Ni on La's site in hexagonal La2O3 (space group P-3m1) (charge -1, spin 1, about C3v symmetry, nucleus: Ni with 4 O at 2.00 to 2.03 Å, part of the defect and with the most spin) was studied in HSE (remark: transition-metal guests' couplings missed their lab check; much of the isotropic part may be the PAW potential's error; the orbital term is left out, and may be large), where its isotropic component of the nickel-61 hyperfine tensor equals 49.1 MHz. Within HSE, Ni on Hf's site in HfSiO4 (space group I41/amd) (charge -2, spin 1, about C2v symmetry, nucleus: Ni with 6 O at 2.07 to 2.20 Å, part of the defect and with the most spin) (remark: transition-metal guests' couplings missed their lab check; much of the isotropic part may be the PAW potential's error; the orbital term is left out, and may be large) is found to have an isotropic component of the nickel-61 hyperfine tensor of 70.6 MHz.